Calculated properties

According to r²SCAN, In4Sn5 (I4/mmm) has a lattice parameter along the a axis of 10.03 Å and a unit cell dimension c of 4.824 Å.

At the r²SCAN level, CrGa2AlO6 (R3) shows a lattice parameter along the a axis of 4.933 Å and a unit cell dimension c of 13.34 Å.

At the r²SCAN level, a Si atom occupying a C lattice site (Si_C) in Ti2GaC (R3m) (site fraction 1/7) shows a lattice parameter along the a axis of 3.123 Å, a unit cell dimension c of 20.12 Å, an average bond length at the dopant site (6 nearest neighbors) of 2.356 Å and a ΔV/V (per-atom volumes) of 3.824 %.

According to r2SCAN+D3(BJ), a S atom occupying a Te lattice site (S_Te) (site 3 of 4) in BiTe2 (C2/m) (site fraction 1/24) has a lattice parameter along the a axis of 18.13 Å, a lattice parameter b of 4.417 Å, a unit cell dimension c of 13.12 Å, a mean shortest interatomic distance from the doping site of 2.431 Å and a ΔV/V (per-atom volumes) of -1.399 %.

At the r²SCAN level, an In atom occupying an Al lattice site (In_Al) (site 5 of 7) in CuAl3 (P-3m1) (8.33% In doping) shows a lattice parameter along the a axis of 2.845 Å, a unit cell dimension c of 34.87 Å, an average bond length at the dopant site (12 nearest neighbors) of 2.927 Å and a ΔV/V (per-atom volumes) of 4.176 %.

According to r²SCAN, an Ag atom occupying a Pd lattice site (Ag_Pd) in Ca6Pd2Ge (P31m) (site fraction 1/6) has a lattice parameter along the a axis of 7.870 Å, a unit cell dimension c of 4.680 Å, an average bond length at the dopant site (9 nearest neighbors) of 3.270 Å and a ΔV/V (per-atom volumes) of 1.198 %.

At the r²SCAN level, Sc6FeRu8Sn3 (P-31m) (dopants far apart) shows a lattice parameter along the a axis of 7.914 Å, a unit cell dimension c of 10.81 Å and a shortest Fe···Fe pair distance d_min of 5.407 Å.

According to r²SCAN, ZrNb2C2 (Immm) has a lattice parameter along the a axis of 3.250 Å, a lattice parameter b of 4.370 Å, a unit cell dimension c of 9.971 Å, a density of 7.059 g/cm³, an average nearest-neighbor distance ⟨dNN⟩ of 2.210 Å and a minimum atomic pair distance r_min of 2.180 Å.